DFT results

[r2SCAN+rVV10] Cs2Rb3TlCl6 in C2/m: electrons per atom (filled shells, Cs 5p) = 6.0, band centre from the valence band top (filled shells, Cs 5p) = -6.39 eV, electrons per atom (filled shells, Rb 4p) = 6.0, band centre from the valence band top (filled shells, Rb 4p) = -8.83 eV, electrons per atom (filled shells, Tl 6s) = 1.9, band centre from the valence band top (filled shells, Tl 6s) = -2.91 eV
[r2SCAN+U] Ag2Cu3F8 (silver copper fluoride) in P-1: electrons per atom (filled shells, Ag 4d) = 9.9, band centre from the valence band top (filled shells, Ag 4d) = -0.62 eV, electrons per atom (filled shells, Cu 3d) = 9.1, band centre from the valence band top (filled shells, Cu 3d) = -3.76 eV, electrons per atom (filled shells, F 2p) = 5.7, band centre from the valence band top (filled shells, F 2p) = -4.09 eV